When Rb2In2(Te4O10)(TeO3)2 (P-1) is calculated with DFT (r2SCAN), the stiffness matrix element C11 is 87.2 GPa, the stiffness matrix element C12 is 17.0 GPa, the stiffness matrix element C13 is 26.6 GPa, the stiffness matrix element C22 is 43.6 GPa, the stiffness matrix element C23 is 18.4 GPa and the stiffness matrix element C33 is 81.0 GPa.

We ran DFT (r2SCAN) on AgAuIn (P4/nmm) and found that its electronic density of states at the Fermi level N(EF) is 0.34 per eV per atom.

We ran DFT (r2SCAN) on YPt3Si (P4mm) and found that its bare intraband plasma frequency ħω_p is 4.97 eV, its smallest principal Drude plasma energy ħω_p is 4.52 eV, its lowest plasmon excitation energy is 8.28 eV, its −Re(ε)/Im(ε) at a wavelength of 633 nm is 0.36, its total solar absorptance of an opaque surface is 39 % and its VLT (10 nm film) is 24 %.

When PbNbF6 (C2/m) is calculated with DFT (r2SCAN), the net spin moment is 0.12 μB per atom.

When TiW (Fd-3m) is calculated with DFT (r2SCAN), the smallest titanium–titanium separation d_min is 2.76 angstrom and the smallest tungsten–tungsten separation d_min is 2.76 angstrom.

We ran DFT (r2SCAN) on ZrFeAl4 (Pmma) (remark: With all its spins parallel, the crystal lies 16 meV per spin above this order in r2SCAN, which is far less than in the model. So its spins don't follow the model, and none of these values can be relied on) and found that its antiferromagnetic transition temperature is 284 K, its mean-field ordering temperature is 345 K, its θCW is -312 K, its bandwidth of spin-wave excitations is 381 meV, its max. magnon speed is 170 km/s and its smallest spin wave velocity is 110 km/s.

We ran r²SCAN+U on Ca3V10O25 (P1) and found that its number of 3d electrons per vanadium atom in filled states is 2.9, its centroid of the occupied V 3d PDOS (E_VBM = 0) is -4.70 eV, its number of 2p electrons per oxygen atom in filled states is 4.9 and its centroid of the occupied O 2p PDOS (E_VBM = 0) is -4.45 eV.

When PbZnSiO4 (Pna21) is calculated with r²SCAN shifted to the HSE06 gap, the refractive index for 589 nm light polarised parallel to the a-axis is 1.92, the RI at 589 nm (along b) is 1.94 and the nc(589 nm) is 1.93. Measurements on it find a refractive index of 1.95 (larsenite, at 589 nm, single mean value for anisotropic crystal).